| Compound | Space group | System | Theory | Seebeck coefficient with 10¹⁹ electrons per cm³ at 600 K, with scattering in proportion to the density of states [μV/K] | Seebeck coefficient with 10¹⁹ holes per cm³ at 600 K, with scattering in proportion to the density of states [μV/K] |
|---|---|---|---|---|---|
| CsCuHfTe3 | P2_1/m | temperature: 600, bands: hse06, doping: 19 | Boltzmann transport with scattering in proportion to the density of states (r²SCAN's bands fitted to HSE06's, with spin-orbit coupling) | -355 | 286 |